We ran r2SCAN on Sr2BiO4 (space group Pbam) and found that its optical transmission window width above the lowest-energy plasmon is 1.16 eV, its energy width of the hyperbolic regime is 0.47 eV, its C* value in CIELAB colour space is 6, its L* value is 48, its colour coordinate a* is -5 and its color coordinate b* is -2.

We ran r²SCAN+rVV10 on Sr3Ag8TiNb3O13 (space group P4/n) and found that its optical transmission window width above the lowest-energy plasmon is 0.07 eV, its energy width of the hyperbolic regime is 1.07 eV, its C* value in CIELAB colour space is 19, its L* value is 61, its colour coordinate a* is 16 and its color coordinate b* is 11.

We ran r²SCAN+rVV10 on rocksalt lutetium monotelluride and found that its optical transmission window width above the lowest-energy plasmon is 0.00 eV, its energy width of the hyperbolic regime is 0.00 eV, its C* value in CIELAB colour space is 39, its L* value is 70, its colour coordinate a* is -2 and its color coordinate b* is 39.

We ran r2SCAN on NaZn2O2 (space group I4/mmm) and found that its optical transmission window width above the lowest-energy plasmon is 2.07 eV, its energy width of the hyperbolic regime is 0.00 eV, its C* value in CIELAB colour space is 86, its L* value is 55, its colour coordinate a* is 40 and its color coordinate b* is 77.

We ran r²SCAN+rVV10 on Cu4Se3S (space group P3m1) and found that its optical transmission window width above the lowest-energy plasmon is 0.00 eV, its energy width of the hyperbolic regime is 0.00 eV, its C* value in CIELAB colour space is 47, its L* value is 72, its colour coordinate a* is 21 and its color coordinate b* is 42.

When Ba4PbBi2SnO12 (space group R3) is calculated with r2SCAN, the optical transmission window width above the lowest-energy plasmon is 0.35 eV, the energy width of the hyperbolic regime is 0.00 eV, the C* value in CIELAB colour space is 3, the L* value is 43, the colour coordinate a* is 3 and the color coordinate b* is -1.

We ran r2SCAN on Li3CuS8 (space group P21212) and found that its optical transmission window width above the lowest-energy plasmon is 0.00 eV, its energy width of the hyperbolic regime is 0.93 eV, its C* value in CIELAB colour space is 17, its L* value is 65, its colour coordinate a* is -11 and its color coordinate b* is 13.

We ran r2SCAN on RbK3Mg2Sb2 (space group P4mm) and found that its optical transmission window width above the lowest-energy plasmon is 0.00 eV, its energy width of the hyperbolic regime is 0.23 eV, its C* value in CIELAB colour space is 14, its L* value is 48, its colour coordinate a* is 7 and its color coordinate b* is -12.

We ran r2SCAN on NaMgPb (space group P4/nmm) and found that its optical transmission window width above the lowest-energy plasmon is 0.00 eV, its energy width of the hyperbolic regime is 0.22 eV, its C* value in CIELAB colour space is 14, its L* value is 70, its colour coordinate a* is -10 and its color coordinate b* is -10.

We ran r2SCAN on Si12C13P (space group I-4) and found that its optical transmission window width above the lowest-energy plasmon is 1.53 eV, its energy width of the hyperbolic regime is 0.00 eV, its C* value in CIELAB colour space is 9, its L* value is 45, its colour coordinate a* is -3 and its color coordinate b* is -9.

When Rb4K4Pt (space group I4/m) is calculated with r2SCAN, the optical transmission window width above the lowest-energy plasmon is 0.00 eV, the energy width of the hyperbolic regime is 0.00 eV, the C* value in CIELAB colour space is 25, the L* value is 65, the colour coordinate a* is 15 and the color coordinate b* is 20.

When RbB4N4 (space group P-6m2) is calculated with r²SCAN+rVV10, the optical transmission window width above the lowest-energy plasmon is 3.53 eV, the energy width of the hyperbolic regime is 0.21 eV, the C* value in CIELAB colour space is 48, the L* value is 32, the colour coordinate a* is 40 and the color coordinate b* is 26.

We ran r2SCAN on SrTi3N4 (space group R-3m) and found that its optical transmission window width above the lowest-energy plasmon is 0.00 eV, its energy width of the hyperbolic regime is 0.00 eV, its C* value in CIELAB colour space is 12, its L* value is 49, its colour coordinate a* is 4 and its color coordinate b* is -11.

We ran r²SCAN+rVV10 on In3Ta2O6 (space group C2/m) and found that its optical transmission window width above the lowest-energy plasmon is 0.26 eV, its energy width of the hyperbolic regime is 3.00 eV, its C* value in CIELAB colour space is 6, its L* value is 80, its colour coordinate a* is 2 and its color coordinate b* is 6.

We ran r2SCAN on LuMgHf2N4 (space group I-4m2) and found that its optical transmission window width above the lowest-energy plasmon is 0.97 eV, its energy width of the hyperbolic regime is 0.09 eV, its C* value in CIELAB colour space is 30, its L* value is 34, its colour coordinate a* is 16 and its color coordinate b* is -26.

We ran r2SCAN on LiSrS (space group P4/nmm) and found that its optical transmission window width above the lowest-energy plasmon is 0.43 eV, its energy width of the hyperbolic regime is 0.81 eV, its C* value in CIELAB colour space is 4, its L* value is 46, its colour coordinate a* is -4 and its color coordinate b* is 1.

We ran r2SCAN on Lu5Zr2TiN8 (space group C2/m) and found that its optical transmission window width above the lowest-energy plasmon is 0.00 eV, its energy width of the hyperbolic regime is 0.00 eV, its C* value in CIELAB colour space is 21, its L* value is 42, its colour coordinate a* is 7 and its color coordinate b* is -20.

We ran r2SCAN on La3PS2 (space group Immm) and found that its optical transmission window width above the lowest-energy plasmon is 0.15 eV, its energy width of the hyperbolic regime is 0.00 eV, its C* value in CIELAB colour space is 21, its L* value is 43, its colour coordinate a* is -9 and its color coordinate b* is -19.

We ran r2SCAN on layered LiTiO2 (space group R-3m) and found that its optical transmission window width above the lowest-energy plasmon is 2.75 eV, its energy width of the hyperbolic regime is 0.82 eV, its C* value in CIELAB colour space is 43, its L* value is 39, its colour coordinate a* is 41 and its color coordinate b* is 14.

When Ca9Pd (space group Cmcm) is calculated with r2SCAN, the optical transmission window width above the lowest-energy plasmon is 0.00 eV, the energy width of the hyperbolic regime is 0.00 eV, the C* value in CIELAB colour space is 11, the L* value is 89, the colour coordinate a* is -3 and the color coordinate b* is 11.

When Pt2S5 (space group Pmmm) is calculated with r²SCAN+rVV10, the optical transmission window width above the lowest-energy plasmon is 0.00 eV, the energy width of the hyperbolic regime is 0.50 eV, the C* value in CIELAB colour space is 9, the L* value is 68, the colour coordinate a* is -2 and the color coordinate b* is -8.

We ran r2SCAN on AcTiO3 (space group I4/mcm) and found that its optical transmission window width above the lowest-energy plasmon is 0.00 eV, its energy width of the hyperbolic regime is 0.64 eV, its C* value in CIELAB colour space is 18, its L* value is 30, its colour coordinate a* is 17 and its color coordinate b* is -5.

When MgHf2S4 (space group Fd-3m) is calculated with r2SCAN, the optical transmission window width above the lowest-energy plasmon is 1.46 eV, the energy width of the hyperbolic regime is 0.00 eV, the C* value in CIELAB colour space is 18, the L* value is 33, the colour coordinate a* is -6 and the color coordinate b* is -17.

When Ba2TiMoO6 (space group Fm-3m) is calculated with r2SCAN, the optical transmission window width above the lowest-energy plasmon is 0.02 eV, the C* value in CIELAB colour space is 21, the L* value is 30, the colour coordinate a* is 11, the color coordinate b* is -17 and the minimum plasma frequency over polarization directions is 0.74 eV.

We ran r2SCAN on Ca3Zr4TaN8 (space group R-3m) and found that its optical transmission window width above the lowest-energy plasmon is 0.00 eV, its energy width of the hyperbolic regime is 0.00 eV, its C* value in CIELAB colour space is 44, its L* value is 38, its colour coordinate a* is 37 and its color coordinate b* is -24.

We ran r2SCAN on Sr4Ni3H12 (space group Im-3m) and found that its optical transmission window width above the lowest-energy plasmon is 0.28 eV, its C* value in CIELAB colour space is 31, its L* value is 35, its colour coordinate a* is 19, its color coordinate b* is -25 and its minimum plasma frequency over polarization directions is 3.06 eV.

We ran r²SCAN+rVV10 on NdHf3S6 (space group Cmcm) and found that its optical transmission window width above the lowest-energy plasmon is 0.00 eV, its energy width of the hyperbolic regime is 0.71 eV, its C* value in CIELAB colour space is 10, its L* value is 49, its colour coordinate a* is 6 and its color coordinate b* is -9.

When Sr3Sc4O8 (space group R-3m) is calculated with r2SCAN, the optical transmission window width above the lowest-energy plasmon is 3.22 eV, the energy width of the hyperbolic regime is 0.00 eV, the C* value in CIELAB colour space is 58, the L* value is 31, the colour coordinate a* is 54 and the color coordinate b* is 20.

We ran r²SCAN+rVV10 on K2AgAu (space group Cmcm) and found that its optical transmission window width above the lowest-energy plasmon is 0.00 eV, its energy width of the hyperbolic regime is 0.21 eV, its C* value in CIELAB colour space is 3, its L* value is 74, its colour coordinate a* is -3 and its color coordinate b* is -1.

We ran r2SCAN on Mg5Hf9N14 (space group C2/m) and found that its optical transmission window width above the lowest-energy plasmon is 0.00 eV, its energy width of the hyperbolic regime is 0.00 eV, its C* value in CIELAB colour space is 31, its L* value is 33, its colour coordinate a* is 25 and its color coordinate b* is -17.

We ran r²SCAN+rVV10 on Rb11Ag3O5 (space group R-3m) and found that its optical transmission window width above the lowest-energy plasmon is 0.96 eV, its energy width of the hyperbolic regime is 0.97 eV, its C* value in CIELAB colour space is 8, its L* value is 39, its colour coordinate a* is 5 and its color coordinate b* is 6.

We ran r2SCAN on Nd14Bi6O15 (space group Immm) and found that its optical transmission window width above the lowest-energy plasmon is 0.91 eV, its energy width of the hyperbolic regime is 1.82 eV, its C* value in CIELAB colour space is 39, its L* value is 52, its colour coordinate a* is 39 and its color coordinate b* is 2.